{"formula": "Sc(OH)₂(H₂O)-OSi(OH)₃ cluster (model of a silicate of Sc) at the second transition state of aqueous Sc-O cleavage by HF", "case": "3 further explicit waters, etchant at 1 mol/L, a path on which the metal first binds the new group; at this point: Sc-O breaks", "xc": "ωB97M-V/SMD//B3LYP-D4", "Sc-O Wiberg bond order (bond to the leaving group)": 0.10, "intrinsic atomic orbital charge on the central Sc [e]": 1.43, "intrinsic atomic orbital charge on the leaving O [e]": -1.05}
{"formula": "the second intermediate in the aqueous cleavage of the Sc-O bond of ScF2(H2O)-OSc(OH)2(H2O) (a cluster model of Sc2O3) by H3PO4", "case": "3 further explicit waters, etchant at 1 mol/L, a path on which the metal first binds the new group; at this point: with the bond whole and a new group other than water on the metal", "xc": "ωB97M-V/SMD//B3LYP-D4", "Sc-O Wiberg bond order (bond to the leaving group)": 0.21, "intrinsic atomic orbital charge on the central Sc [e]": 1.42, "intrinsic atomic orbital charge on the leaving O [e]": -0.70}